With DFT (PBE), we obtain for a carbon substitutional on nitrogen (next to 6 Mo) in molybdenum chromium nitride Mo₃CrN₄ [P6̄m2, #187] (sublattice concentration 1/16) (remark: doubtful) a substitution energy of 0.30 eV.

Calculations on an indium substitutional on germanium in ordered Ge₀.₅Si₀.₅C [P4̄m2, #115] (sublattice concentration 1/8) with DFT (PBE) yield a substitution energy of 2.66 eV.

With MACE-MPA-0 (machine-learned potential), we obtain for an antimony substitutional on sulfur (next to 3 W) in niobium tungsten sulfide NbWS₄ [P6̄m2, #187] (sublattice concentration 1/16) (remark: doubtful: it includes the strain energy of another functional's geometry) a substitution energy of 1.99 eV.

With SevenNet-l3i5 (machine-learned potential), we obtain for a cadmium substitutional on gallium (site 3 of 3) in ordered Ga₀.₅Al₀.₅As [P3m1, #156] (sublattice concentration 1/9) a substitution energy of 0.71 eV.